LiAlO2 in I-42d, element: Li, temperature: 1200, vacancies: 2 by PET-MAD, by classical dynamics (remark: the mean slope of a curved Arrhenius plot) → activation energy for Li diffusion with 2% Li vacancies from MD with a universal potential 0.81 eV